DFT results

| compound | case | method | remark | binding energy Eb of the ruthenium 3d5/2 level with respect to the Fermi energy after calibration to one experimental line [eV] | Ru 3d5/2 CLS relative to the substrate component [eV] |
|---|---|---|---|---|---|
| Ru(0001) surface with a 1/4 ML p(2×2) oxygen adlayer in hcp hollow sites | surface Ru atom (bonded to 9 Ru, and to N of the adsorbate; 1.1 Å below the adsorbate-free surface's top heavy atom) beside intact adsorbed SiH3(NMe2), adsorbed at an areal density of 0.99/nm² | PBEsol ΔSCF on r2SCAN+rVV10 geometries | its lab check passed, but had no case like this; at best metastable, as a reacted form is lower | 279.68 | -0.31 |